First-principles data

formula  space group  system  method  result
RuSiTe4  P21/c  1/1 superlattice  PET-OMat-S (machine-learned potential)  VRH shear modulus G 29.69 GPa; Young's modulus (Voigt–Reuss–Hill average) 76.17 GPa; largest normal-mode wavenumber at the simulation cell's Brillouin-zone center 237.3 cm^-1; VRH Poisson's ratio 0.283; aggregate compressional wave velocity VP 3.714 km/s; polycrystalline transverse sound velocity 2.045 km/s
Sc2Ti2GaGe  P4mm  1/1 superlattice  PET-OMat-S (machine-learned potential)  VRH shear modulus G 44.48 GPa; Young's modulus (Voigt–Reuss–Hill average) 114.0 GPa; largest normal-mode wavenumber at the simulation cell's Brillouin-zone center 279.7 cm^-1; VRH Poisson's ratio 0.282; aggregate compressional wave velocity VP 5.530 km/s; polycrystalline transverse sound velocity 3.047 km/s
CsRhS2  R-3m  -  PET-OMat-S (machine-learned potential)  VRH shear modulus G 31.56 GPa; Young's modulus (Voigt–Reuss–Hill average) 80.53 GPa; C11 122.8 GPa; C12 36.72 GPa; C13 35.35 GPa; C33 85.81 GPa
ordered Mo0.5W0.5CrNi  Pmma  2/2 superlattice  PET-OMat-S (machine-learned potential)  VRH shear modulus G 101.2 GPa; Young's modulus (Voigt–Reuss–Hill average) 266.6 GPa; VRH Poisson's ratio 0.317; aggregate compressional wave velocity VP 5.856 km/s; polycrystalline transverse sound velocity 3.034 km/s; Debye temperature from elastic wave velocities 434.4 K
NaAgCd2In2S6  Pc  2/2 superlattice  PET-OMat-S (machine-learned potential)  VRH shear modulus G 14.49 GPa; Young's modulus (Voigt–Reuss–Hill average) 39.20 GPa; VRH Poisson's ratio 0.353; aggregate compressional wave velocity VP 3.950 km/s; polycrystalline transverse sound velocity 1.882 km/s; Debye temperature from elastic wave velocities 211.9 K
ordered Al0.5Ga0.5N  R3m  1/1 superlattice  GGA-PBEsol  VRH shear modulus G 112.0 GPa; Young's modulus (Voigt–Reuss–Hill average) 282.0 GPa; VRH Poisson's ratio 0.259; estimated Vickers hardness (empirical correlation) 16.91 GPa; aggregate compressional wave velocity VP 8.526 km/s; polycrystalline transverse sound velocity 4.860 km/s
ordered MgPtAl0.5Ga0.5  P-3m1  2/2 superlattice  PET-OMat-S (machine-learned potential)  VRH shear modulus G 40.84 GPa; Young's modulus (Voigt–Reuss–Hill average) 108.2 GPa; VRH Poisson's ratio 0.325; aggregate compressional wave velocity VP 4.188 km/s; polycrystalline transverse sound velocity 2.133 km/s; Debye temperature from elastic wave velocities 279.5 K
Zr3AlB  Pm-3m  -  PET-OMat-S (machine-learned potential)  VRH shear modulus G 78.68 GPa; Young's modulus (Voigt–Reuss–Hill average) 192.3 GPa; C11 241.1 GPa; C12 52.45 GPa; C44 69.71 GPa; largest normal-mode wavenumber at the simulation cell's Brillouin-zone center 604.0 cm^-1
CePt4  I4/mmm  -  SevenNet-l3i5 (machine-learned potential)  VRH shear modulus G 29.07 GPa; Young's modulus (Voigt–Reuss–Hill average) 82.46 GPa; C11 211.2 GPa; C12 161.2 GPa; C13 141.2 GPa; C33 208.7 GPa
ordered K0.5Na0.5CuTe0.5Se0.5  P-3m1  2/2 superlattice  PET-OMAD-S (machine-learned potential)  VRH shear modulus G 21.36 GPa; Young's modulus (Voigt–Reuss–Hill average) 53.52 GPa; C11 107.6 GPa; C12 45.88 GPa; C13 12.22 GPa; C33 34.54 GPa
ordered NbSn0.5Si0.5As  P-4m2  1/1 superlattice  PET-OMat-S (machine-learned potential)  VRH shear modulus G 73.36 GPa; Young's modulus (Voigt–Reuss–Hill average) 184.2 GPa; largest normal-mode wavenumber at the simulation cell's Brillouin-zone center 366.2 cm^-1; VRH Poisson's ratio 0.255; aggregate compressional wave velocity VP 5.529 km/s; polycrystalline transverse sound velocity 3.170 km/s
Ni3Li  Pm-3m  -  MACE-MPA-0 (machine-learned potential)  VRH shear modulus G 51.89 GPa; Young's modulus (Voigt–Reuss–Hill average) 137.5 GPa; C11 160.6 GPa; C12 115.7 GPa; C44 89.92 GPa; largest normal-mode wavenumber at the simulation cell's Brillouin-zone center 469.3 cm^-1
GdErB3C2  Pmmm  2/2 superlattice  SevenNet-0 (machine-learned potential)  VRH shear modulus G 44.14 GPa; Young's modulus (Voigt–Reuss–Hill average) 117.4 GPa; VRH Poisson's ratio 0.330; aggregate compressional wave velocity VP 4.828 km/s; polycrystalline transverse sound velocity 2.431 km/s; Debye temperature from elastic wave velocities 353.5 K
TaFe2Ni2Zn  Imm2  1/1 superlattice  GGA-PBEsol  VRH shear modulus G 83.66 GPa; Young's modulus (Voigt–Reuss–Hill average) 220.4 GPa; largest normal-mode wavenumber at the simulation cell's Brillouin-zone center 418.2 cm^-1; VRH Poisson's ratio 0.317; aggregate compressional wave velocity VP 5.345 km/s; polycrystalline transverse sound velocity 2.764 km/s
TaVNi6  Pmm2  1/1 superlattice  PET-OMat-S (machine-learned potential)  VRH shear modulus G 87.59 GPa; Young's modulus (Voigt–Reuss–Hill average) 231.3 GPa; largest normal-mode wavenumber at the simulation cell's Brillouin-zone center 269.4 cm^-1; VRH Poisson's ratio 0.321; aggregate compressional wave velocity VP 5.667 km/s; polycrystalline transverse sound velocity 2.912 km/s
ScInNb2O8  P21  2/2 superlattice  GGA-PBEsol  VRH shear modulus G 66.71 GPa; Young's modulus (Voigt–Reuss–Hill average) 177.0 GPa; VRH Poisson's ratio 0.327; aggregate compressional wave velocity VP 6.841 km/s; polycrystalline transverse sound velocity 3.472 km/s; Debye temperature from elastic wave velocities 508.3 K